Computed values

crystal  space group  system  theory  remark  A_iso(²⁹Si) [MHz]  axial component b of the ²⁹Si hyperfine tensor (A∥ = a + 2b) [MHz]
4H-SiC  P63mc  Mg on Si's site next to Ti on Si's site, 4H polytype, charge -1, spin 1/2, on the quasi-cubic site of Si and the quasi-cubic site of Si, about C1 symmetry, nucleus: Si with 4 C at 1.85 to 1.88 Å, 1.85 Å from the atom with the most spin  DD-PBE0 on HSE06 geometries  the isotropic part lacks core polarization  26.4  0.58
diamond cubic Si  Fd-3m  gold–selenium complex (Au_Si–Se_Si), charge 0, spin 1/2, about Cs symmetry, nucleus: Si with 4 Si at 2.32 to 2.36 Å, 3.84 Å from the atom with the most spin, mean of 2 alike  HSE  sensitive to the k-mesh; the isotropic part lacks core polarization  -19.8  -2.53